Within r2SCAN+rVV10, tetragonal (P42/nmc) HfO2 doped with 12.5 at.% Ce (cation basis) (clamped to the polar phase's (111) plane at -2% biaxial strain, in its own lowest orientation, one quasi-random Hf28Ce4O64 cell) (remark: not checked against measurements; the tetragonal cell is distorted, and is tetragonal only on average) is found to have a mean optical permittivity of 4.96. Within HSE06 ΔSCF on r2SCAN+rVV10 geometries, a C atom (bonded to H and 2 C) of intact adsorbed acetylacetone (enol) on dehydrated amorphous SiO2 surface exposing strained silicon atoms and bearing 1.4 free OH groups per square nanometer (coverage 0.69 per nm²) (remark: its lab check passed, but had no case like this; one small patch, and a learned potential made the glass; the surface is metastable, as it has a lower form; at best metastable, as a reacted form is lower) is found to have a core-level C 1s binding energy (from the vacuum level of the adsorbate-free surface, calibrated to one measured line) of 291.14 eV. Within PBEsol + transition-state theory with r2SCAN vibrations, Ta2Si in I4/mcm (0.2 at.% excess Si) (remark: the same calculation in r2SCAN missed its lab check on diffusion in compounds; a lower path may exist) is found to have a Arrhenius activation energy at 300 °C of the net-transport (not tracer) diffusivity of Si (along c) of 4.46 eV, a log10 of the net-transport (not tracer) diffusivity of Si in cm²/s at 100 °C (along c) of -62.8, a log10 of the net-transport (not tracer) diffusivity of Si in cm²/s at 300 °C (along c) of -41.8 and a log10 of the net-transport (not tracer) diffusivity of Si in cm²/s at 400 °C (along c) of -35.9. rock-salt Al0.75Sc0.25N with 18.8% of the cations replaced by Zn and 6.25% of the N atoms removed for charge neutrality (stress-free, one quasi-random Al27Sc12Zn9N45 cell) was studied in DFT (r2SCAN) (remark: the same calculation in HSE06 missed its lab check), where its calculated band gap (counting any defect levels) equals 1.32 eV. Within r2SCAN+rVV10, the reaction B-O + NH3 → B-NH2 + H-O of one molecule with one B-O bond in borophosphosilicate glass (Si28B6P4O75, B:P:Si = 3:2:14) (at one 1.36 Å bond picked for a low product, with the attacked B bonded to 3 O, and the leaving O to 1 B and 1 Si at an angle of 149° to the bond) (remark: barely checked against measurements; the glass is a bond-switching model; probably about 0.2 eV too low, to judge by coupled cluster on molecules) is found to have a transition-state energy (relative to the free gas and the empty glass) of 0.59 eV and an activation barrier (from the molecule's lowest state beside the bond) of 1.55 eV. Within r2SCAN+rVV10, zinc blende GaN co-doped with 16.7% Mg and 16.7% Hf on the cation sites (stress-free, one quasi-random Ga32Mg8Hf8N48 cell) is found to have an effective coordination number of Ga of 3.9, a mean bond length of Ga of 1.957 Å, an effective coordination number of Hf of 4.0, a mean bond length of Hf of 2.040 Å, an effective coordination number of Mg of 4.0 and a mean bond length of Mg of 2.063 Å. the fcc Ir(111)/N (6.9 atoms/nm²)/fcc Ir(111) interface (listed from the bottom up, close-packed rows parallel, the two leads aligned) was studied in DFT (r2SCAN) (remark: an idealized interface), where its mean Bader charge of the interlayer's N atoms equals -0.84 e and its shortest N-Ir distance equals 1.87 Å. P21/c HfO2 with 12.5% of the cations replaced by Yb, charge-balanced by O vacancies at 3.12% site concentration (stress-free, one quasi-random Hf28Yb4O62 cell) was studied in DFT (LDA) (remark: not checked against measurements), where its energy relative to the polar Pca21 phase equals -26.6 meV per formula unit. A Cl atom (in Cl3Ta; bonded to Ta) of reacted TaCl5 (split into Cl3Ta (on Mo) and 2 × Cl (on Mo)) on adsorbate-free Mo (110) facet (coverage 0.89 per nm²) was studied in r2SCAN ΔSCF on r2SCAN+rVV10 geometries (remark: its lab check passed, but had no case like this; other products may be lower; a charge-transfer final state, so the main line may lie higher), where its core-level Cl 2p3/2 binding energy (from the Fermi level, calibrated to one measured line) equals 198.66 eV. A Zn atom (bonded to 5 O; to 3 O without the defect; 3.44 Å from the defect) at interstitial H (charge -1; as a hydroxyl; nearest metals Ga at 2.5 Å, In at 2.8 Å, Zn at 2.8 Å, Zn at 3.2 Å and Ga at 3.3 Å) in amorphous multicomponent oxide with In, Ga and Zn cations in a mole ratio of 3:1:2 was studied in DFT (r2SCAN) (remark: such values missed their lab check; a learned potential made the glass; it may ionize in a larger cell; metals trap two of the electrons, and in HSE06 such forms are almost never as stable as charge +1), where its quadrupole coupling C_Q of ⁶⁷Zn equals 28.2 MHz and its field-gradient asymmetry η equals 0.76. Within r2SCAN + Landauer transport, the 55° (-11 7 4 1)/(-3 4 -1 -6) asymmetric GB in hcp Ru (remark: this method missed its lab check) is found to have a specific resistance of 0.834 fΩ m², a mean electron reflection probability (incident from the (-11 7 4 1) grain) of 53.5 %, a mean electron reflection probability (incident from the (-3 4 -1 -6) grain) of 60.6 % and a Landauer conductance per area of 0.6838 ×10¹⁵ S/m². Within r2SCAN+rVV10, polar orthorhombic (Pca21) ZrO2 with Si on 6.25% of the cation sites ((001) film at -3% biaxial strain, one quasi-random Zr30Si2O64 cell, uniform polarization reversal through the tetragonal structure) (remark: the tetragonal structure is distorted) is found to have a volume per cation site (at the transition state) of 32.57 Å³ and a calculated band gap (at the transition state) of 4.20 eV. Within optB88-vdW//rev-vdW-DF2, the conversion of adsorbed CH2 and adsorbed oxygen into adsorbed CH and adsorbed OH on Rh(111) (remark: not checked against measurements) is found to have a reaction energy (each species adsorbed separately) of -0.30 eV. Within ωB97M-V/SMD//B3LYP-D4, HF2⁻-induced Si–O bond scission in Si(CH3)2F–OSiH3 (low-k OSG cluster model) in aqueous solution (3 further explicit waters, etchant at 1 mol/L, associative path) (remark: this method missed its lab check) is found to have a Gibbs energy barrier at 25 °C (largest rise from the reactants or any minimum reached first) of 59.3 kJ/mol, a log10 of the Eyring rate per bond in s⁻¹ (25 °C, 1 mol/L of etchant) of 2.4 and a log10 of the second-order Eyring rate constant per bond in L mol⁻¹ s⁻¹ (25 °C, dilute limit) of 2.4. Within r2SCAN+rVV10, a lone Ir atom adsorbed on Ti(0001) with both in-plane lattice constants expanded by 3% (remark: not checked against measurements) is found to have a hopping diffusion barrier in the easiest direction of 0.197 eV. Within r2SCAN on r2SCAN+rVV10 geometries, a Si atom (in C3H9Si; bonded to 3 C, and to O of the surface) of reacted SiMe3Cl (split into C3H9Si (on O) and Cl (on Hf)) on HfO2(001) (monoclinic, clean surface) (coverage 0.95 per nm²) (remark: the surface is metastable, as it has a lower form; other products may be lower) is found to have a Bader charge of Si (ground state) of 2.89 e, a Bader charge of Si (with the core hole, counting its charge) of 2.14 e and an adsorbate's gain of Bader electrons with the core hole (which overstates the charge transfer) of 0.25. Within DFT (r2SCAN), an O atom (bonded to 2 In and 2 Ga at 1.90 to 2.21 Å) in a-InGaZnO4 at a low density of 5.24 g/cm³ (defect-free, quenched sample 1) (remark: such values missed their lab check; a learned potential made the glass) is found to have a quadrupole coupling C_Q of ¹⁷O of -2.19 MHz and a field-gradient asymmetry η of 0.89. Within rev-vdW-DF2, the reaction Ni(CH2CHCH2)2(g) + 2 SiH3N(CH3)2(g) → NiSi2(s) + 2 CH3CHCH2(g) + 2 CH3NCH2(g) + 3 H2(g) (remark: this method missed its lab check, putting depositions too far uphill) is found to have an electronic reaction energy of -0.11 eV, a reaction free energy with each gas at 1 bar (200 °C) of -2.92 eV, a reaction free energy with each gas at 1 bar (300 °C) of -3.44 eV and a reaction free energy with each gas at 1 bar (400 °C) of -3.97 eV. Within CCSD(T)//ωB97X-D3(BJ), the gas-phase ion-pair formation e⁻ + NEt3 → CH3CH2N(CH2CH2)CH2CH3⁺ (rearranged) + H⁻ + e⁻ (parent molecule: triethylamine) (remark: not checked against measurements) is found to have a thermochemical threshold energy at 0 K of 7.97 eV. An O atom (bonded to 2 Ga and 1 Zn; 3.94 Å from the defect) at an O vacancy (charge 0; the missing O was bonded to 2 Ga and 1 Zn; nearest metals Ga at 1.5 Å, Ga at 1.7 Å, Zn at 2.2 Å, Ga at 3.2 Å and Ga at 3.3 Å) in amorphous Ga-Zn oxide (Ga:Zn = 2:1) was studied in DFT (r2SCAN) (remark: such values missed their lab check; a learned potential made the glass), where its quadrupole coupling C_Q of ¹⁷O equals 4.98 MHz and its field-gradient asymmetry η equals 0.73. NiF2⁻ formation by electron attachment to gas-phase NiF3 with loss of a neutral fluorine atom was studied in ωB97M-V//ωB97X-D3(BJ) (remark: not checked against measurements), where its thermochemical threshold energy at 0 K equals -0.42 eV. Within ωB97M-V//PBE0-D3(BJ), the gas-phase reaction Al(CH3CH(CH2)CH3)2(MeCp) → Al(MeCp) + CH3CH(CH3)CH2CH2CH(CH3)CH3 (remark: not checked against measurements) is found to have a reaction enthalpy at 298 K of 32.5 kJ/mol. Within RPBE ΔSCF on r2SCAN+rVV10 geometries, a surface Ni atom (bonded to H and 4 Si; 0.1 Å above the adsorbate-free surface's top heavy atom) beside reacted SiH2I2 (split into SiH2 (on Ni and Si), I (on Ni) and I (on Si)) on bare NiSi (010) substrate (Pnma axes, b < a, c) (coverage 0.89 per nm²) (remark: its lab check passed, but had no case like this; the thin slab distorts; the surface is metastable, as it has a lower form; its calibration, in a metal, may not carry over; other products may be lower) is found to have a core-level Ni 2p3/2 binding energy (from the Fermi level, calibrated to one measured line) of 852.95 eV. the gas-phase dissociation PCl2(SMe) → PCl(SMe) + Cl was studied in PBE0-D3(BJ)//ωB97X-D3(BJ) (remark: not checked against measurements), where its bond dissociation energy at 0 K equals 3.28 eV.